compound & system & functional & remark & ground-state charge q at the p-type limit (E$_{F}$ = VBM) of β-Ga$_{2}$O$_{3}$ [e] & most stable charge state q with Fermi level at the conduction-band minimum of β-Ga$_{2}$O$_{3}$ [e] \\
\hline
near-interfacial V_O center in the SiO$_{2}$ (amorphous)/β-Ga$_{2}$O$_{3}$(010) stack & site 0.9 Å inside β-Ga$_{2}$O$_{3}$, measured from interface 1, coordinated by 3 Ga & HISS & one site in one model; shallow levels aren't counted & 2 & 0.00 \\